DFT results

## amorphous InGaZnO4, O atom (bonded to 2 In and 1 Ga at 1.91 to 2.07 Å), defect-free, quenched sample 5
r2SCAN results
remark: such values missed their lab check; a learned potential made the glass
¹⁷O quadrupolar coupling constant C_Q: 6.13 MHz
electric field gradient asymmetry parameter: 0.29

## the reaction Ru(chd)(CO)2* → Ru(chd)(CO)* + CO* on Ru(0001), chd: 1,3-cyclohexadiene
RPBE//rev-vdW-DF2 results
remark: this method puts whole depositions too far uphill
energy change of the surface reaction, each species adsorbed on its own: 0.28 eV

## the reaction C2H4* → 2 CH2* on Ni(111)
harmonic transition-state theory on optB88-vdW//rev-vdW-DF2 results
remark: the same calculation in rev-vdW-DF2 missed its lab check on barriers
log10 of the forward rate constant in s⁻¹ at 200 °C: 2.9
log10 of the forward rate constant in s⁻¹ at 300 °C: 4.6
log10 of the forward rate constant in s⁻¹ at 400 °C: 5.9
log10 of the site-normalized backward rate constant in s⁻¹ at unit coverages, 300 °C: 7.7
log10 of the reactive sticking probability at 300 °C: -3.1

## an adlayer of NH on Si-terminated TiSi(210) (axes b < c < a), 0.97 nm² cell
RPBE//rev-vdW-DF2 results
remark: not checked against measurements
mean reaction energy per adsorbate for forming the adlayer from NH₃(g) and H₂(g), at 12.3 nm⁻²: 0.15 eV

## zinc blende indium monophosphide in F4̄3m, Ge hopping between interstitial positions, path: the lowest for long-range travel, charge +2
r2SCAN results
remark: this method missed its lab check
Em(ΔV/V0 = -1.5%, hydrostatic strain): 1.315 eV
Em(ΔV/V0 = +1.5%, hydrostatic strain): 1.272 eV
migration energy at -2% biaxial strain in the (001) plane for the most favorable orientation: 1.304 eV
migration energy at +2% biaxial strain in the (001) plane for the most favorable orientation: 1.253 eV
migration energy at -1% strain under uniaxial stress along [110], most favorable orientation: 1.275 eV
migration energy at +1% strain under uniaxial stress along [110], most favorable orientation: 1.262 eV

## NH₂/NH-terminated β-Si₃N₄(0001) with 6.0 NH₂ nm⁻² and 6.0 NH nm⁻², N atom (in C7H13N2Zr; bonded to 2 H and Zr; donating an H bond to N) of the adsorbed product of the step N-Zr(C5H5)(NMe2)2* + NH3 → N-Zr(C5H5)(NH2)(NMe2)* + HNMe2 (earlier: ZrCp(NMe2)3 binds at N-H and loses NMe2 as HNMe2), coverage = 0.67/nm2
r2SCAN ΔSCF on r2SCAN+rVV10 geometries results
remark: not checked against measurements; the product may have lower forms
nitrogen 1s core-electron binding energy shift (ΔCEBE) from N bonded to 3 H in gaseous NH₃: -4.22 eV
initial-state contribution to the N 1s core-level shift relative to N bonded to 3 H in gas-phase NH₃: -1.23 eV
final-state term of ΔBE(N 1s) vs. gas-phase NH₃ (reference N bonded to 3 H): -2.99 eV

## reaction TiCl4(g) + 7/2 [AlI3]2(g) + 13/2 H2(g) → Al3Ti(s) + 4 AlClI2(g) + 13 HI(g)
ωB97M-V with measured sublimation enthalpies and rev-vdW-DF2's formation energy of the solid results
remark: this method missed its lab check
ΔrH(298 K): 13.81 eV

## reaction CrOCl(g) + e⁻ → CrCl⁺(g) + O⁻(g) + e⁻
PBE0-D3(BJ)//ωB97X-D3(BJ) results
remark: not checked against measurements
0 K thermochemical threshold energy: 11.59 eV

## amorphous SiO2 with 4.1 OH per nm², C atom (in a molecule with no bond to the surface; bonded to 3 H and N; one of 2 alike) of intact adsorbed SiMe3(NMe2), coverage 0.69 per nm²
r2SCAN on r2SCAN+rVV10 geometries results
remark: one small patch, and a learned potential made the glass; the surface is metastable, as it has a lower form
net Bader charge of the carbon atom in the ground state: 0.37 e
C Bader charge (core-hole state, incl. hole charge): -0.78 e
Bader electron gain ΔN of the adsorbate in response to core ionization (overestimates the transferred charge): 0.06

## H-covered InN(0001)-2×2 with N adatoms, reaction GaCl(g) → GaCl* (adsorption of a growth species), 1.30 nm² cell
r2SCAN+rVV10 results
remark: not checked against measurements; a bond of the slab itself opens
E_ads (negative for exothermic adsorption): -1.88 eV

## bare Ir(111), surface Ir atom (bonded to 9 Ir, and to N of the adsorbate; 0.2 Å above the adsorbate-free surface's top heavy atom) beside intact adsorbed NF3, coverage 0.98 per nm²
PBEsol ΔSCF on r2SCAN+rVV10 geometries results
remark: its lab check passed, but had no case like this; at best metastable, as a reacted form is lower
Ir 4f7/2 binding energy (referenced to the Fermi level, calibrated to one measured line): 60.78 eV
Ir 4f7/2 binding energy shift relative to the substrate peak: -0.03 eV

## O-deficient orthorhombic Pca2_1 Hf₀.₅Zr₀.₅O₂ with uncompensated vacancies on 3.12% of the O sites, zero external stress, random alloy modelled by one Hf₁₆Zr₁₆O₆₂ SQS
r2SCAN+rVV10 results
mean net Bader charge of Hf: 2.71 e
mean net Bader charge of Zr: 2.55 e
mean net Bader charge of O: -1.36 e

## reaction Ta((CH3)3CN)(N(CH3)2)3(NH)* + H* → Ta((CH3)3CN)(N(CH3)2)2(NH)* + HN(CH3)2* on N-terminated ε-TaN(10-11)
harmonic transition-state theory on optB88-vdW//rev-vdW-DF2 results
remark: the same calculation in rev-vdW-DF2 missed its lab check on barriers; a much lower path may exist
base-10 logarithm of the per-site forward rate constant in s⁻¹ at 200 °C and unit coverages: -14.2
base-10 logarithm of the per-site forward rate constant in s⁻¹ at 300 °C and unit coverages: -9.3
base-10 logarithm of the per-site forward rate constant in s⁻¹ at 400 °C and unit coverages: -5.9
log10 of the site-normalized backward rate constant in s⁻¹ at unit coverages, 300 °C: -14.6

## O vacancy in the interfacial region of orthorhombic Hf₀.₅Zr₀.₅O₂(100) on amorphous SiO₂, distance to interface 2 = 4.6 Å, in a-SiO₂, Si coordination number 2
HISS results
remark: one site in one model; a metastable level in HSE06; not converged with the cell's size; the same calculation in HSE06 missed its lab check
E(+2/+1) − Ev, orthorhombic Hf₀.₅Zr₀.₅O₂: 4.15 eV

## dissociation of gaseous SiH₂=NH into SiHNH and H, parent molecule: silanimine
ωB97M-V//ωB97X-D3(BJ) results
remark: not checked against measurements
bond dissociation energy D_0: 3.41 eV

## Si–H bond cleavage in Si(OH)₃-H by HF in aqueous solution, 3 additional explicit water molecules, 1 M etchant, associative mechanism
LC-ωPBE-D3(BJ)/SMD//B3LYP-D4 results
remark: this method missed its lab check
G_rel of the reactant complex (RC) at 25 °C, with the infinitely separated reactants set to zero: 16.3 kJ/mol
free energy of TS1 with respect to the isolated reactants at 25 °C (Si–F formation with 2 H transfers): 50.7 kJ/mol
ΔGIM relative to the sum of the isolated reactants (adduct intermediate, T = 25 °C): 52.4 kJ/mol
free energy of the Si–H cleavage/H-transfer transition state TS2 at 25 °C relative to the reactants at infinite separation: 75.8 kJ/mol
Gibbs energy ΔG of the post-reactive complex relative to the reactants at infinite separation (25 °C): -83.3 kJ/mol

## Si-terminated PtSi(011) bearing a CH adlayer (axes b < a < c), lateral cell area: 1.58 nm²
optB88-vdW//rev-vdW-DF2 results
remark: not checked against measurements
mean reaction energy per adsorbate for forming the adlayer from CH₄(g) and H₂(g), at 0.6 nm⁻²: 2.00 eV

## β-gallium sesquioxide in C2/m, H–Fe complex (Hᵢ–Fe_Ga), charge +1, spin 5/2, on the Ga site with 6 O at a mean 2.00 Å, about Cs symmetry, nucleus: Fe with 6 O at 1.92 to 2.16 Å, part of the defect and with the most spin
r2SCAN on HSE06 geometries results
Voronoi spin population of the atom: 4.181 electrons

## amorphous Al2O3 with 7.2 OH per nm², reaction Mo(cht)(CO)3 → Mo(cht)(CO)2* + CO (Mo(cht)(CO)3 = tricarbonyl(cycloheptatriene)molybdenum), 1.11 nm² cell, gas at 10 Pa
transition-state theory on optB88-vdW//r2SCAN+rVV10 results
remark: not checked against measurements; one patch of a glass that a learned potential made; the slab has a lower form
EA (Arrhenius) for volatile product desorption at 250 °C: 0.25 eV
log10 k_des (k_des in s⁻¹) for the gaseous product at 250 °C: 11.9

## the gas-phase dissociative ionization e⁻ + Rh(MeCp)(CO) → Rh(MeCp) + CO⁺ + 2 e⁻
B2GP-PLYP-D3(BJ)//ωB97X-D3(BJ) results
remark: not checked against measurements; a ground state's spin is unsure
0 K thermochemical threshold energy: 16.44 eV

## gas-phase DEA reaction CF₃CH₂I + e⁻ → CF₃CHI⁻ + H, parent molecule: 1,1,1-trifluoro-2-iodoethane
ωB97M-V//ωB97X-D3(BJ) results
remark: not checked against measurements
0 K thermochemical threshold energy: 2.21 eV

## clean Al(111) surface, Cl atom (bonded to B, and to Al of the surface; one of 2 alike) of intact adsorbed BCl3, coverage = 0.91/nm2
r2SCAN on r2SCAN+rVV10 geometries results
net Bader charge of the chlorine atom in the ground state: -0.77 e
Cl Bader charge (core-hole state, incl. hole charge): -0.12 e
Bader electron gain ΔN of the adsorbate in response to core ionization (overestimates the transferred charge): 0.46

## diamond cubic Si in Fd-3m, interstitial Ta, charge 0, spin 1/2, about C3v symmetry, nucleus: Si with 4 Si at 2.35 to 2.48 Å and 1 Ta at 2.73 Å, 2.73 Å from the atom with the most spin, mean of 3 alike
r2SCAN on HSE06 geometries results
remark: sensitive to the k-mesh; the isotropic part lacks core polarization
isotropic part of the ²⁹Si hyperfine tensor: -12.5 MHz
²⁹Si anisotropic HFCC A_aniso (A∥ = A_iso + 2A_aniso): -9.43 MHz

## cesium ad-atom on a single freestanding sheet of 2H-phase WS₂
HSE06 results
remark: a further charge may be stable
stable charge state at midgap Fermi level: 1 e
most positive stable charge state: 1 e
most negative stable charge state: 0.00 e

## amorphous ternary oxide containing indium and zinc in a mole ratio of 1 to 5, O atom (bonded to 1 In and 3 Zn; 3.60 Å from the defect) at interstitial H (charge +1; as a hydroxyl; nearest metals Zn at 2.4 Å, In at 2.8 Å, Zn at 2.8 Å, Zn at 2.8 Å and In at 2.9 Å)
HSE06 on r2SCAN geometries results
remark: such values missed their lab check; a learned potential made the glass; includes a lasting rearrangement of the glass
¹⁷O quadrupolar coupling constant C_Q: -2.27 MHz

## bare NiAl(110), C atom (bonded to 3 H and Al) of intact adsorbed AlMeCl2, coverage 1.08 per nm²
r2SCAN ΔSCF on r2SCAN+rVV10 geometries results
remark: its lab check passed, but had no case like this
C 1s binding energy (referenced to the Fermi level, calibrated to one measured line): 283.06 eV

## gas-phase reaction ZrCp2Et2 → ZrCp2Et + Et
a collision-limit estimate on CCSD(T)//PBE0-D3(BJ) results
remark: not checked against measurements
log10 of the upper limit to the high-pressure-limit rate constant (s⁻¹) at 200 °C: -4.7
log10 of the upper limit to the high-pressure-limit rate constant (s⁻¹) at 300 °C: -0.3
log10 of the upper limit to the high-pressure-limit rate constant (s⁻¹) at 400 °C: 2.7

## 4H-carborundum, N hopping between interstitial positions, path: the lowest for long-range travel within one plane, charge -1
PBEsol results
remark: a rival form or path lies close; not checked against measurements
lowest eigenvalue of the saddle-point elastic dipole tensor relative to the orientation-averaged ground state (positive for lattice expansion): -10.5 eV
ΔP2 (ΔP1 ≤ ΔP2 ≤ ΔP3), principal values of the saddle-point elastic dipole minus the orientation-averaged ground-state dipole, positive = expansive: 3.2 eV
ΔP_max, largest principal elastic dipole of the transition state after subtracting the orientation-averaged ground-state dipole (positive for dilatation of the crystal): 12.5 eV

## amorphous In-Ga-Zn oxide (In:Ga:Zn = 3:1:1), O atom (bonded to 2 In and 2 Ga; 3.28 Å from the defect) at interstitial H (charge -1; as H on metal; nearest metals Ga at 1.6 Å, Ga at 2.1 Å, Ga at 3.1 Å, In at 3.2 Å and In at 3.2 Å)
HSE06 on r2SCAN geometries results
remark: such values missed their lab check; a learned potential made the glass; usually not the lowest form at this charge
¹⁷O quadrupolar coupling constant C_Q: -2.31 MHz

## H₂O₂ + SiH(SiH₃)(OSiH₃)₂ → H₂O + SiH(OSiH₃)₃ (in water), un-ionized molecules at 1 M in pure water, without explicit solvation
DLPNO-CCSD(T)/CBS//B3LYP-D4 plus ωB97M-V/SMD solvation results
remark: checked against only a few measurements
Gibbs free energy of reaction at 25 °C: -562.0 kJ/mol

## product complex of the gas-phase protolysis Ru(C2H5)Cp(CO)2 + HI → Ru(C2H5)I(CO)2 + CpH, multiplicity: singlet
PBE0-D3(BJ)//ωB97X-D3(BJ) results
remark: not checked against measurements
298 K enthalpy referenced to the isolated reactants: 0.4 kJ/mol

## the reaction HF* → F* + H* on Mo(110) precovered with 10.7 F per nm², 1.12 nm² cell
harmonic transition-state theory on r2SCAN+rVV10//rev-vdW-DF2 results
remark: the same calculation in rev-vdW-DF2 missed its lab check on clean surfaces' barriers; the layer has a lower arrangement that the search missed; the layer rearranges into a higher form than its reference, and a lower one may exist; any barrier to entering the layer is left out
log10 of the reactive sticking coefficient at 300 °C, neglecting site blocking by the layer: -0.4